DFT results

With r²SCAN on HSE06 geometries, we obtain for the (Hᵢ–Se_{Si}) defect complex in diamond cubic silicon [#227] (charge 0, spin 1/2, about C3v symmetry, nucleus: Se with 3 Si at 2.45 Å, part of the defect, 2.45 Å from the atom with the most spin) (remark: the cell is far too small for this state; the isotropic part lacks core polarization; in a test radical the isotropic part was over 25% off the all-electron value) an A_iso(⁷⁷Se) of 803 MHz and a uniaxial hyperfine parameter (A∥ − A_iso)/2 of selenium-77 of 19.9 MHz.